reaction HfCp2(NH)Cl* + H* → HfCp2(NH)* + HCl* on Hf/N-terminated HfN(100); r²SCAN+rVV10//rev-vdW-DF2 (remark: the same calculation in rev-vdW-DF2 missed its lab check; the barrier may be far too high, as the path may not begin at the reactant's lowest pose; the path's real top is probably higher; probably too high; only an estimate, as no saddle converged; a reactant or product has no intact minimum); activation barrier with respect to the separately adsorbed reactants: 3.92 eV
Si3Ge (P-4m2) with Mg on 6.25% of the Ge sites (7.5×10²⁰ cm⁻³), ordered alloy, periodic array of neutral dopants, at the undoped r2SCAN lattice, no spin-orbit coupling; DFT-r2SCAN (remark: not checked against measurements; its carriers are neither clearly free nor bound; the valence band edge is ill-defined); doping-induced shift of the lowest sublevel of the split valence band edge: -0.577 eV; weight of the lowest split VBM level in the spectral function: 24 %; doping-induced shift of the second-lowest sublevel of the split valence band edge: 0.283 eV; share of the valence-band-edge spectral weight in the second-lowest split level: 74 %